When an isolated pair of neutral He and In atoms (lowest electronic state found, positive if the In end is positive) is calculated with scalar-relativistic r2SCAN, the dipole moment at R = 0.07 Å is 0.06 D, the dipole moment at R = 0.1 Å is 0.14 D, the dipole moment at R = 0.125 Å is 0.16 D, the dipole moment at R = 0.15 Å is 0.16 D, the dipole moment at R = 0.2 Å is 0.18 D and the dipole moment at R = 0.25 Å is 0.23 D.
When gaseous In(C12H22N3)(Me)2 (C12H22N3 has SMILES CN(C)Cc1ccc(CNC(C)(C)C)[n-]1) (from the crystal with space group P21/c, 4 formula units per primitive cell, hypothetical packing copied from the Al analogue) is calculated with rev-vdW-DF2, the total dipole moment is 2.56 D, the average In–N bond length is 2.398 Å and the average In–C bond length is 2.176 Å.
We ran PBE0-D3(BJ) on gaseous Zr(OMe)4(OH2) and found that its permanent dipole moment is 0.91 D, its ε_HOMO is -7.41 eV, its computed HOMO/LUMO gap, ΔEH-L is 7.05 eV, its zero-point vibrational correction is 499.9 kJ mol⁻¹, its S⦵(298 K) is 583 J/(mol K) and its harmonic wavenumber of the most intense infrared absorption is 1208 1/cm.
We ran PBE0-D3(BJ) on gaseous Cu(dmp)2 (dmp: 3-dimethylaminopropyl) and found that its permanent dipole moment is 0.12 D, its ε_HOMO is -4.52 eV, its computed HOMO/LUMO gap, ΔEH-L is 3.64 eV, its zero-point vibrational correction is 879.8 kJ mol⁻¹, its S⦵(298 K) is 529 J/(mol K) and its harmonic wavenumber of the most intense infrared absorption is 2991 1/cm.
When gaseous CoH(Si(OSiH3)3)Cp(CO) is calculated with ωB97X-D3(BJ), the permanent dipole moment is 3.15 D.
When gaseous Ru(SiH2Cl)(C2H5)CpCl(CO) is calculated with ωB97X-D3(BJ), the permanent dipole moment is 5.40 D.
We ran scalar-relativistic r2SCAN on a single gas-phase pair of neutral Zn and Sn atoms (lowest electronic state found, positive if the Sn end is positive) and found that its dipole moment at R = 0.3 Å is -1.19 D, its dipole moment at R = 0.35 Å is 1.02 D, its dipole moment at R = 0.4 Å is -1.76 D, its dipole moment at R = 0.45 Å is -1.49 D, its dipole moment at R = 0.5 Å is -1.00 D and its dipole moment at R = 0.6 Å is -1.79 D.
We ran scalar-relativistic r2SCAN on a single gas-phase pair of neutral S and Co atoms (lowest electronic state found, positive if the Co end is positive) and found that its dipole moment at R = 0.2 Å is 0.78 D, its dipole moment at R = 0.25 Å is -4.86 D, its dipole moment at R = 0.3 Å is -5.23 D, its dipole moment at R = 0.35 Å is -2.85 D, its dipole moment at R = 0.4 Å is 1.20 D and its dipole moment at R = 0.45 Å is 1.36 D.
We ran scalar-relativistic r2SCAN on a single gas-phase pair of neutral Si and Lu atoms (lowest electronic state found, positive if the Lu end is positive) and found that its dipole moment at R = 0.6 Å is 3.42 D, its dipole moment at R = 0.7 Å is 3.60 D, its dipole moment at R = 0.8 Å is 3.47 D, its dipole moment at R = 0.9 Å is 3.75 D, its dipole moment at R = 1 Å is 3.94 D and its dipole moment at R = 1.1 Å is 1.82 D.
When an isolated pair of neutral Sc and Cs atoms (lowest electronic state found, positive if the Cs end is positive) is calculated with scalar-relativistic r2SCAN, the dipole moment at R = 2 Å is 2.30 D, the dipole moment at R = 2.2 Å is 3.73 D, the dipole moment at R = 2.4 Å is 5.07 D, the dipole moment at R = 2.6 Å is 5.95 D, the dipole moment at R = 2.8 Å is 6.44 D and the dipole moment at R = 3 Å is 6.80 D.
When a single gas-phase pair of neutral K and Ga atoms (lowest electronic state found, positive if the Ga end is positive) is calculated with scalar-relativistic r2SCAN, the dipole moment at R = 1.1 Å is -6.13 D, the dipole moment at R = 1.2 Å is -6.44 D, the dipole moment at R = 1.3 Å is -6.66 D, the dipole moment at R = 1.4 Å is -6.80 D, the dipole moment at R = 1.5 Å is -6.87 D and the dipole moment at R = 1.6 Å is -6.90 D.
When gaseous Pd(MeCp)(allyl) is calculated with PBE0-D3(BJ), the permanent dipole moment is 0.93 D, the ε_HOMO is -5.39 eV, the computed HOMO/LUMO gap, ΔEH-L is 4.35 eV, the zero-point vibrational correction is 477.4 kJ mol⁻¹, the S⦵(298 K) is 428 J/(mol K) and the harmonic wavenumber of the most intense infrared absorption is 792 1/cm.
When gaseous [Ga(SiH3)3]2 is calculated with PBE0-D3(BJ), the permanent dipole moment is 0.22 D, the ε_HOMO is -7.20 eV, the computed HOMO/LUMO gap, ΔEH-L is 5.05 eV, the zero-point vibrational correction is 388.3 kJ mol⁻¹, the S⦵(298 K) is 645 J/(mol K) and the harmonic wavenumber of the most intense infrared absorption is 846 1/cm.
When gaseous B(OH)2 is calculated with PBE0-D3(BJ), the permanent dipole moment is 1.55 D, the ε_HOMO is -5.85 eV, the computed HOMO/LUMO gap, ΔEH-L is 4.39 eV, the zero-point vibrational correction is 83.4 kJ mol⁻¹, the S⦵(298 K) is 253 J/(mol K) and the harmonic wavenumber of the most intense infrared absorption is 1472 1/cm.
We ran PBE0-D3(BJ) on gaseous SiH3(NEtMe) and found that its permanent dipole moment is 1.12 D, its ε_HOMO is -6.36 eV, its computed HOMO/LUMO gap, ΔEH-L is 6.15 eV, its zero-point vibrational correction is 356.1 kJ mol⁻¹, its S⦵(298 K) is 361 J/(mol K) and its harmonic wavenumber of the most intense infrared absorption is 971 1/cm.
We ran ωB97M-V without VV10//ωB97X-D3(BJ) on gaseous InMe3(C2H4) (name: (ethylene)trimethylindium) and found that its total dipole moment is 1.74 D.